## non-crystalline SiO2 having 1.4 free OH groups per nm² of surface, recoil ejection of O from the surface, kick along the outward normal to the O atom, which has 2 O-Si bonds to the surface and lies 0.64 Å below the highest atom, 1.45 nm² cell at 0 K
r²SCAN molecular dynamics results
remark: not checked against measurements; a learned potential made the glass; from the kinematics of one elastic head-on hit from behind, so not a sputtering threshold
minimum He ion energy to give the threshold recoil: 17.1 eV
minimum Ne ion energy to give the threshold recoil: 11.1 eV
minimum Ar ion energy to give the threshold recoil: 13.4 eV
minimum Kr ion energy to give the threshold recoil: 20.3 eV
minimum Xe ion energy to give the threshold recoil: 28.3 eV
minimum electron energy to give the threshold recoil: 74.5 keV